Q: What does r²SCAN ΔSCF give for a vacancy of O in monoclinic ZrO2 [P21/c] (charge +2, on the O site with 3 Zr at 2.05 to 2.16 Å, atom: Zr with 6 O at 2.04 to 2.22 Å, 2.3 Å from the defect) (remark: such values missed their lab check, which had only other elements)?
A: The ΔBE(Zr 3d) vs. defect-free bulk is 0.48 eV, the initial-state term of ΔE_B(Zr 3d) (defective minus perfect crystal) is 0.49 eV and the final-state relaxation contribution to the Zr 3d BE shift from the perfect-lattice value is -0.01 eV.